Compound  Case  Theory  Remark  Result
reduced-density amorphous InGaZnO4 (ρ = 5.53 g cm⁻³)  Zn atom (bonded to 4 O; 3.82 Å from the defect) at an O vacancy (charge +2; the missing O was bonded to 2 In and 1 Ga; nearest metals In at 2.2 Å, Ga at 2.3 Å, In at 2.4 Å, In at 3.3 Å and Ga at 3.6 Å)  r²SCAN  such values missed their lab check; a learned potential made the glass  C_Q (e²qQ/h) of ⁶⁷Zn 20.7 MHz; asymmetry ηQ of the quadrupole coupling tensor 0.61
non-crystalline In–Ga–Zn oxide with [In]:[Ga]:[Zn] = 3:1:2  Zn atom (bonded to 5 O; to 4 O without the defect; 2.54 Å from the defect) at interstitial H (charge +1; as a hydroxyl; nearest metals In at 2.5 Å, Zn at 2.5 Å, Zn at 2.5 Å, Ga at 2.7 Å and Ga at 3.0 Å)  HSE06 on r2SCAN geometries  such values missed their lab check; a learned potential made the glass  C_Q (e²qQ/h) of ⁶⁷Zn -10.8 MHz
amorphous In-Zn oxide (In:Zn = 1:3)  Zn atom (bonded to 5 O; 3.78 Å from the defect) at an O vacancy holding one H (charge -1; as H on metal; the missing O was bonded to 2 In and 2 Zn; nearest metals Zn at 1.8 Å, In at 2.0 Å, In at 2.3 Å, Zn at 2.4 Å and Zn at 3.3 Å)  LAK on r2SCAN geometries  such values missed their lab check; a learned potential made the glass; it may ionize in a larger cell; metals trap two of the electrons, and in HSE06 such forms are almost never as stable as charge +1  C_Q (e²qQ/h) of ⁶⁷Zn -20.1 MHz
amorphous In-Ga-Zn oxide (In:Ga:Zn = 5:1:3)  Zn atom (bonded to 5 O; to 4 O without the defect; 3.80 Å from the defect) at interstitial H (charge -1; as a hydroxyl; nearest metals In at 2.5 Å, In at 2.6 Å, In at 2.6 Å, In at 2.7 Å and Zn at 3.4 Å)  r²SCAN  such values missed their lab check; a learned potential made the glass; it may ionize in a larger cell; metals trap two of the electrons, and in HSE06 such forms are almost never as stable as charge +1; includes a lasting rearrangement of the glass  C_Q (e²qQ/h) of ⁶⁷Zn 11.7 MHz; asymmetry ηQ of the quadrupole coupling tensor 0.84
amorphous oxide of In and Zn in the atomic ratio 1:1  Zn atom (bonded to 4 O; to 5 O without the defect; 2.28 Å from the defect) at an O vacancy holding two H (charge +2; as one H on metal and a hydroxyl; the missing O was bonded to 3 In and 1 Zn; nearest metals Zn at 1.9 Å, In at 2.2 Å, In at 2.2 Å, In at 2.7 Å and Zn at 3.3 Å)  LAK on r2SCAN geometries  such values missed their lab check; a learned potential made the glass; the structure isn't a minimum in HSE06  C_Q (e²qQ/h) of ⁶⁷Zn -18.3 MHz
non-crystalline In–Ga–Zn oxide with [In]:[Ga]:[Zn] = 2:1:2  Zn atom (bonded to 4 O; 3.62 Å from the defect) at an O vacancy holding two H (charge 0; as two H on metals; the missing O was bonded to 3 In and 1 Ga; nearest metals Ga at 1.9 Å, In at 2.3 Å, In at 2.6 Å, In at 2.6 Å and Ga at 3.3 Å)  HSE06 on r2SCAN geometries  such values missed their lab check; a learned potential made the glass  C_Q (e²qQ/h) of ⁶⁷Zn -28.3 MHz
non-crystalline In–Ga–Zn oxide with [In]:[Ga]:[Zn] = 1:2:1  Zn atom (bonded to 5 O at 1.97 to 2.33 Å), defect-free, quenched sample 3  LAK on r2SCAN geometries  such values missed their lab check; a learned potential made the glass  C_Q (e²qQ/h) of ⁶⁷Zn 23.7 MHz
non-crystalline In–Ga–Zn oxide with [In]:[Ga]:[Zn] = 1:1:4  Zn atom (with a share of the trapped electrons; neighbours O at 1.94 and 2.06 Å; nearest metal Zn at 2.50 Å; 1.07 Å from the defect) at an O vacancy holding one H (charge -1; as H on metal; the missing O was bonded to 4 Zn; nearest metals Zn at 1.1 Å, Zn at 1.6 Å, Zn at 2.2 Å, Zn at 3.2 Å and Zn at 3.3 Å)  HSE06 on r2SCAN geometries  such values missed their lab check; a learned potential made the glass; metals trap two of the electrons, and in HSE06 such forms are almost never as stable as charge +1; includes a lasting rearrangement of the glass  C_Q (e²qQ/h) of ⁶⁷Zn 40.7 MHz; asymmetry ηQ of the quadrupole coupling tensor 0.72
non-crystalline In–Ga–Zn oxide with [In]:[Ga]:[Zn] = 4:2:3  Zn atom (neighbours O at 1.99, 2.00, 2.04 and 2.06 Å; nearest metal Zn at 3.05 Å; 3.54 Å from the defect) at interstitial H (charge +1; as a hydroxyl; nearest metals Zn at 2.5 Å, In at 2.6 Å, Ga at 2.6 Å, In at 3.3 Å and Ga at 3.4 Å)  HSE06 on r2SCAN geometries  such values missed their lab check; a learned potential made the glass; includes a lasting rearrangement of the glass  C_Q (e²qQ/h) of ⁶⁷Zn 35.8 MHz; asymmetry ηQ of the quadrupole coupling tensor 0.23
amorphous oxide of In and Zn in the atomic ratio 1:5  Zn atom (with a share of the trapped electrons; neighbours O at 1.93, 2.01 and 2.13 Å; nearest metal Zn at 2.66 Å; 1.6 Å from the defect) at an O vacancy (charge 0; the missing O was bonded to 1 In and 3 Zn; nearest metals Zn at 1.6 Å, Zn at 1.7 Å, In at 2.2 Å, Zn at 2.6 Å and Zn at 3.1 Å)  HSE06 on r2SCAN geometries  such values missed their lab check; a learned potential made the glass  C_Q (e²qQ/h) of ⁶⁷Zn -17.4 MHz; asymmetry ηQ of the quadrupole coupling tensor 0.69
amorphous oxide of Ga and Zn in the atomic ratio 1:5  Zn atom (bonded to 4 O; 3.81 Å from the defect) at interstitial H (charge -1; as a hydroxyl; nearest metals Zn at 2.4 Å, Zn at 2.4 Å, Zn at 2.6 Å, Zn at 2.6 Å and Zn at 2.7 Å)  r²SCAN  such values missed their lab check; a learned potential made the glass; metals trap two of the electrons, and in HSE06 such forms are almost never as stable as charge +1; includes a lasting rearrangement of the glass  C_Q (e²qQ/h) of ⁶⁷Zn 38.5 MHz; asymmetry ηQ of the quadrupole coupling tensor 0.17
non-crystalline In–Ga–Zn oxide with [In]:[Ga]:[Zn] = 1:3:6  Zn atom (bonded to 4 O; 1.87 Å from the defect) at an O vacancy (charge +2; the missing O was bonded to 1 Ga and 2 Zn; nearest metals Zn at 1.9 Å, Ga at 2.4 Å, Zn at 2.5 Å, Ga at 2.8 Å and Zn at 3.6 Å)  LAK on r2SCAN geometries  such values missed their lab check; a learned potential made the glass  C_Q (e²qQ/h) of ⁶⁷Zn -10.9 MHz